Simulation summary

## ZrTiHf$_{4}$S$_{12}$, two-dimensional structure
optB88-vdW results
enthalpy of mixing from the two-dimensional end members ZrHf$_{2}$S$_{6}$ and TiHf$_{2}$S$_{6}$ of the same structure type: 2.424 meV atom⁻¹